Computed values

MgBe2S3 (Cc, monoclinic), Au on the Mg site; r2SCAN, against HSE06's band edges; defect's donor level, below the conduction-band bottom: 3.54 eV; defect's acceptor level, above the valence-band top: 1.64 eV; defect's deepest level, from the nearer band edge: 1.64 eV
Sr6CaSn(BO3)6 (R-3, rhombohedral), Na interstitial defect; r2SCAN, against HSE06's band edges; defect's donor level, below the conduction-band bottom: 1.92 eV; defect's deepest level, from the nearer band edge: 1.92 eV
BeCN2 (I-4m2), interstitial Co; r2SCAN, against HSE06's band edges; defect's donor level, below the conduction-band bottom: 2.92 eV; defect's acceptor level, above the valence-band top: 2.97 eV; defect's deepest level, from the nearer band edge: 2.09 eV
Ag3AsS4 (Pmn2_1, orthorhombic), Ni interstitial defect; r2SCAN, against HSE06's band edges; defect's donor level, below the conduction-band bottom: 0.41 eV; defect's acceptor level, above the valence-band top: 1.31 eV; defect's deepest level, from the nearer band edge: 0.41 eV
MgHg3Se4 (P-43m, cubic), Na interstitial defect; a hydrogen-like model (on r2SCAN+rVV10's band mass) (remark: a hydrogen-like estimate); defect's donor level, below the conduction-band bottom: 0.00 eV; defect's deepest level, from the nearer band edge: 0.00 eV
monoclinic Ca2Nb2O7, Mo on the Nb site; r2SCAN, against HSE06's band edges; defect's donor level, below the conduction-band bottom: 1.00 eV; defect's acceptor level, above the valence-band top: 4.13 eV; defect's deepest level, from the nearer band edge: 1.00 eV; peak of the defect's emission: 2.71 eV; defect's classical barrier to capture: 2.05 eV
Al2BiP (I-42d, tetragonal), Sn on the Bi site; r2SCAN+rVV10, against HSE06's band edges; defect's donor level, below the conduction-band bottom: 1.44 eV; defect's acceptor level, above the valence-band top: 0.41 eV; defect's deepest level, from the nearer band edge: 0.41 eV
Zr2TiO6 (P42/mnm), Fe on Zr's site; r2SCAN, against HSE06's band edges; defect's donor level, below the conduction-band bottom: 3.17 eV; defect's acceptor level, above the valence-band top: 1.16 eV; defect's deepest level, from the nearer band edge: 1.30 eV
MgHgSi2As4 (I-4), Sb on Si's site; r2SCAN, against HSE06's band edges; defect's donor level, below the conduction-band bottom: 0.10 eV; defect's deepest level, from the nearer band edge: 0.10 eV
monoclinic HfO2, F interstitial defect; r2SCAN, against HSE06's band edges; defect's donor level, below the conduction-band bottom: 4.04 eV; defect's acceptor level, above the valence-band top: 1.64 eV; defect's deepest level, from the nearer band edge: 1.64 eV
Ca11Al14O32 (C2), interstitial O; r2SCAN, against HSE06's band edges; defect's donor level, below the conduction-band bottom: 4.30 eV; defect's acceptor level, above the valence-band top: 2.59 eV; defect's deepest level, from the nearer band edge: 2.30 eV
ZrSn2O6 (P-31m, trigonal), S interstitial defect; r2SCAN, against HSE06's band edges; defect's donor level, below the conduction-band bottom: 1.66 eV; defect's acceptor level, above the valence-band top: 3.68 eV; defect's deepest level, from the nearer band edge: 1.79 eV